Simulation summary

Formula & Symmetry & Functional & Result \\
\hline
orthorhombic EuB$_2$H$_8$ & Pbcn & r2SCAN and HSE06 & electronic permittivity 2.93; refractive index 1.71; birefringence 0.042; reflectance below the gap 0.069; electronic polarisability 9.82 Å³ per formula unit; highest polar longitudinal frequency 2460 cm-1 \\
CaCo2P2 & I4/mmm & r2SCAN & rms displacement at 298 K (Ca, c) 0.074 Å; rms displacement at 298 K (Ca, perpendicular to c) 0.075 Å; rms displacement at 298 K (Co, c) 0.074 Å; rms displacement at 298 K (Co, perpendicular to c) 0.063 Å; rms displacement at 298 K (P, c) 0.081 Å; rms displacement at 298 K (P, perpendicular to c) 0.063 Å \\